Computed values

[revTPSS] PbSiGe6 (I-4, #82) (remark: doubtful: it includes the strain energy of another functional's geometry): enthalpy of mixing ΔH_mix from the I-42d end members SiGe3 and PbGe3 = 24.76 meV atom⁻¹